MoVS3Se in P3m1, W substituting for V (next to 6 S), 1 in 6; r²SCAN+D3(BJ); density of states N(E) averaged over approximately E$_{F}$ ± 0.4 eV 0.163 states/eV per atom; spin polarization near E$_{F}$ -36.42 %; maximum atom-resolved spin moment 1.074 μB
cubic SrGd$_{2}$O$_{4}$ in Fd$\bar{3}$m, neutral V$_{\mathrm{O}}$, 28-site supercell; r2SCAN; net spin magnetisation per cell 56 μB; maximum atom-resolved spin moment 6.921 μB
orthorhombic SrInP in Pnma; SCAN+rVV10 (remark: doubtful: it includes the strain energy of another functional's geometry); ΔE$_{f}$ -0.90 eV per atom
tetragonal Ti$_{2}$TaRu$_{4}$Al in P4/mmm, Fe$_{\mathrm{Ru}}$, 1-in-16 replacement; SG4; density of states N(E) averaged over approximately E$_{F}$ ± 0.4 eV 0.217 states/eV per atom